Within r²SCAN, Cd2Pd5Th (I4/mmm) is found to have a density of 11.57 g/cm³, an energy above competing phases of 18 meV/atom, a cohesive energy of 4.26 eV/atom and a states at Fermi level of 0.32 per eV per atom. Within r2SCAN+rVV10, As6CuGaMgSn3 (P3m1) is found to have a density of 5.95 g/cm³, a cohesive energy of 3.23 eV/atom and a states at Fermi level of 0.315 per eV per atom.